1. Ag2 Al1 Cl6 Na1 (space group Fm-3m, no. 225): DFT-HSE06 calculated E_gap 3.08 eV